ordered In0.625Al0.375As (space group Pm) / PBEsol / cell length a: 7.253 angstrom / cell length b: 4.193 angstrom / c: 13.90 angstrom
Sn3SiAs4S4 (space group P1) / rev-vdW-DF2 / calculated VBM–CBM gap: 0.50 eV
Ti2WAl9 (space group Fmmm) / PET-OMAD-S (machine-learned potential) / aggregate shear-wave velocity VS: 4.322 km/s / θD from the mean sound velocity: 573.2 K
(100) CsRbBr2F2 surface (space group I4mm), 8.3 Å thick film / r²SCAN+SOC (remark: doubtful: it includes the strain energy of another functional's geometry) / specific surface energy: 0.25 J/m^2